Simulation summary

crystal	space group	functional	result
LuAu2GaS4	I-4, #82	r²SCAN+D4	calculated bandgap 1.19 eV
KRbAuBr3F	Pm, #6	HSE06	E_f -1.38 eV/atom